ScHfCN [R3m] was studied in DFT (r2SCAN), where its magnetization M equals 0.00 μB/atom.

Within DFT (r2SCAN), YCuGa3 [I-4m2] is found to have a magnetization M of 0.00 μB/atom.

Within r2SCAN+U+rVV10, CrP3O9 [Cc] (remark: the magnetic order is undecided) is found to have a magnetization M of 0.23 μB/atom.

Within DFT (r2SCAN), chalcopyrite CdGeP2 is found to have a magnetization M of 0.00 μB/atom.

Fe7Ni [Im-3m] was studied in DFT (r2SCAN), where its magnetization M equals 2.46 μB/atom.

SrZr2O5 [Pnma] was studied in hybrid DFT (HSE06), where its magnetization M equals 0.00 μB/atom.

Fe2IrGa [F-43m] was studied in DFT (r2SCAN), where its magnetization M equals 1.45 μB/atom.

Within r2SCAN+rVV10, CsClF2 [R-3m] is found to have a magnetization M of 0.00 μB/atom.

Within DFT (r2SCAN), ScHfSi2 [Amm2] is found to have a magnetization M of 0.00 μB/atom.

LaY15Pt16P16 [Fmm2] was studied in DFT (r2SCAN), where its magnetization M equals 0.00 μB/atom.

Sc2WC2 [C2/c] was studied in DFT (r2SCAN), where its magnetization M equals 0.00 μB/atom.

LaRh6AlGe3 [P-6m2] was studied in DFT (r2SCAN), where its magnetization M equals 0.00 μB/atom.